## non-crystalline GeSe₂, one HF molecule, deepest energy well in a single cell, centered 3.03 Å from the closest atom of the undisturbed matrix, with a closest contact of 2.18 Å between H and Se
PBE0-D3(BJ) on r²SCAN+rVV10 geometries results
remark: not checked against measurements; a learned potential made the glass
solution energy (from the free gas, negative if bound): -0.49 eV

## reaction CH4* → CH3* + H* on Al-terminated γ-TiAl(110) precovered with 10.2 CH3 per nm², cell cross-section 1.37 nm^2
harmonic transition-state theory on r²SCAN+rVV10//rev-vdW-DF2 results
remark: the same calculation in rev-vdW-DF2 missed its lab check on clean surfaces' barriers; the surface itself rearranges; the layer rearranges into a lower form than its reference; the layer has a lower arrangement that the search missed; counts from the reactant's rearranged layer; may include a further rebuilding of the surface; the slab's lower magnetic state isn't used
log10 of the forward rate constant in s⁻¹ (200 °C): -12.7
log10 of the forward rate constant in s⁻¹ (300 °C): -8.9
log10 of the forward rate constant in s⁻¹ (400 °C): -6.2

## gaseous HfCpMe2, name: (cyclopentadienyl)dimethylhafnium
binary-encounter-Bethe (BEB) theory on G0W0 levels//ωB97X-D3(BJ) results
remark: not checked against measurements
electron-impact ionization rate coefficient (Maxwellian electrons, kT = 2 eV): 1.8e-15 m³/s
electron-impact ionization rate coefficient (Maxwellian electrons, kT = 3 eV): 9.6e-15 m³/s
electron-impact ionization rate coefficient (Maxwellian electrons, kT = 5 eV): 4.7e-14 m³/s
electron-impact ionization rate coefficient (Maxwellian electrons, kT = 10 eV): 2e-13 m³/s

## near-interface O dangling bond bonded to two Al for a-Al₂O₃ on 1L-WSe₂, 1.5 Å into the a-Al₂O₃ from interface 1
HSE06+D3(BJ) results
remark: one site in one model; one charge is only metastable; includes a wider rearrangement of the stack; this method missed its lab check
transition level above valence band of monolayer WSe2 (0/-1): -0.33 eV

## Si(100)-(2×1), with one Br on each dimer atom, one impact of a neutral 25 eV Xe atom, incident along the normal, aimed at a point 0.1 Å from the highest Si atom, on a line that passes 0.77 Å from Br 2.1 Å above the top and 0.10 Å from Si at the top, slab at 0 K
r²SCAN molecular dynamics results
remark: one trajectory, not a mean
greatest depth of the Xe (below the host's highest atom, negative above it): -1.52 Å
closest approach of the projectile to any Br atom: 2.03 Å
closest approach of the projectile to any Si atom: 2.71 Å
greatest recoil energy of any of the slab's Si atoms: 1.50 eV
greatest recoil energy of any of the slab's Br atoms: 15.56 eV

## reactant complex of the gas-phase ligand exchange WH2Cp2 + Al(C2H5)3 → WH(C2H5)Cp2 + AlH(C2H5)2, multiplicity: singlet
ωB97X-D3(BJ) results
W-H distance (bond that the reaction breaks): 1.70 Å
W-H Mayer bond order (bond that the reaction breaks): 0.75
Al-C distance (bond that the reaction breaks): 1.99 Å
Al-C Mayer bond order (bond that the reaction breaks): 1.00
W-C distance (bond that the reaction forms): 4.05 Å
W-C Mayer bond order (bond that the reaction forms): 0.00

## wurtzite AlN [P63mc], B on Al's site next to B on Al's site, charge +1, spin 1/2, about C1 symmetry, nucleus: Al with 4 N at 1.87 to 1.94 Å, 1.94 Å from the atom with the most spin
r²SCAN on HSE06 geometries results
quadrupole coupling eQVzz/h of ²⁷Al: 5.18 MHz
net spin on the atom (in its Voronoi cell): -0.002 electrons

## antiparallel-stacked AlSe bilayer (GaSe structure) in AbbA/BaaB stacking, registry given bottom first, anions in caps
HSE06 on r²SCAN+rVV10 geometries results
remark: not checked against measurements
valence band maximum relative to the vacuum above (at 0.21 of the way from Γ to K): -6.102 eV
share of the valence band maximum on layer 1 from the bottom: 50 %
share of the valence band maximum on layer 2 from the bottom: 50 %
conduction band minimum relative to the vacuum above (at M): -3.814 eV
share of the conduction band minimum on layer 1 from the bottom: 50 %
share of the conduction band minimum on layer 2 from the bottom: 50 %

## MoS₂, molybdenum recoil atom, 2H polytype, bonded to 6 S, 150-atom supercell at 0 K, r2SCAN+rVV10 lattice, recoil along [-1 0.73 0.27 -0.02], 55° off a bond direction, passing 0.8 Å from the Mo atom 3.1 Å ahead, single trajectory at 42.8 eV recoil
HSE06 on r²SCAN geometries results
remark: not checked against measurements
potential energy over the perfect crystal's (at the trajectory's highest frame): 34.13 eV

## polar orthorhombic (Pca21) HfO2 with uncompensated vacancies on 3.12% of the O sites, (001) film at -2% biaxial strain, Hf32O62 cell, lowest unconstrained path found for polarization reversal in 32 formula units
HSE06 on r²SCAN+rVV10 geometries results
remark: not checked against measurements; a path that begins at a vacancy wasn't tried
switching barrier: 36.8 meV per formula unit

## abstraction GaF₃(g) + GeH₃(g) → GaF₂(g) + GeH₃F(g)
transition-state theory with Eckart tunneling on r²SCAN-D4//ωB97X-D3(BJ) results
remark: overstated, as the saddle lies below the reactants
log10 of the rate constant in cm³ molecule⁻¹ s⁻¹ (100 °C, high-pressure limit): -9.8
log10 of the rate constant in cm³ molecule⁻¹ s⁻¹ (200 °C, high-pressure limit): -10.4
log10 of the rate constant in cm³ molecule⁻¹ s⁻¹ (300 °C, high-pressure limit): -10.8
log10 of the rate constant in cm³ molecule⁻¹ s⁻¹ (400 °C, high-pressure limit): -11.1

## amorphous In-Ga oxide (In:Ga = 3:1), O atom (bonded to 2 In and 1 Ga; 2.86 Å from the defect) at an O vacancy (charge +2; the missing O was bonded to 2 In and 1 Ga; nearest metals Ga at 2.3 Å, In at 2.5 Å, In at 2.5 Å, Ga at 2.6 Å and In at 2.9 Å)
r2SCAN results
remark: not checked against measurements; a learned potential made the glass; without the cell's charged background, about 0.2 eV higher per unit of positive charge; with the core hole its sign may differ
initial-state O 1s binding-energy shift (relative to its element's mean in the defect-free film): 0.66 eV
initial-state O 1s binding-energy shift (relative to the same atom without the defect): 0.59 eV

## adsorbate-free (0001) surface of the α polymorph of Al₂O₃, band of the antisymmetric Si-C stretch of CH3 bonded to Si (mixed with the rock of CH3 bonded to Si; one mode per cell) at the reacting site after the step SiMe3Cl → SiMe3* + Cl*, supercell cross-section 1.4 nm²
PBEsol results
remark: not checked against measurements; other bonds also changed, which the equation doesn't show; the product may have lower forms; rough, from few k-points
infrared intensity (per cell, summed over both in-plane directions): 27 km/mol

## zinc blende GeSi, Co interstitial (Coᵢ), an ordered alloy, charge 0, spin 3/2, about Td symmetry, nucleus: Si with 4 Ge at 2.41 to 2.44 Å and 1 Co at 2.44 Å, 2.44 Å from the atom with the most spin, mean of 4 alike
DD-PBE0 on HSE06 geometries results
net spin on the atom (in its Voronoi cell): 0.048 electrons

## reaction Mo(CH2CHCH2)Cp(CO)2* → Mo(CH2CHCH2)(CO)2* + (Cp)* on Mo(110) precovered with 9.1 NH per nm², cell cross-section 1.75 nm^2
r²SCAN+rVV10//rev-vdW-DF2 results
remark: the same calculation in rev-vdW-DF2 missed its lab check on clean surfaces' barriers; the layer has a lower arrangement that the search missed; the layer rearranges into a higher form than its reference, and a lower one may exist; a lower path may have been missed; DFT didn't follow the whole path
activation barrier from the adsorbed reactant: 3.04 eV
energy of the transition state relative to the gas-phase reactant: -0.54 eV

## F on N's site with added H near the interface of Al2O3 on GaN(0001), interface 1 (Al₂O₃ on Ga-polar GaN(0001)), 0.4 Å into the GaN
r2SCAN results
remark: one site in one model; a metastable level in HSE06; the same calculation in HSE06 missed its lab check
transition level above valence band of GaN (+3/+2): 1.69 eV
transition level above valence band of GaN (+2/+1): 0.34 eV